{"formula": "Ni5GaSe8", "sg": "I-4m2, tetragonal", "case": "neutral selenium vacancy defect (Vac(Se)) (next to 4 Ni), 28-atom cell, chemical potentials of the pure elements", "xc": "MACE-MPA-0 (machine-learned potential)", "energy of formation [eV]": 1.59}
{"formula": "Ag4CuIn", "sg": "P4/mmm, tetragonal", "case": "neutral silver vacancy defect (Vac(Ag)) (12-fold site), supercell size: 24 atoms", "xc": "r²SCAN+D3(BJ)", "density of states N(E) averaged over approximately E_F ± 0.4 eV [states/eV per atom]": 0.295}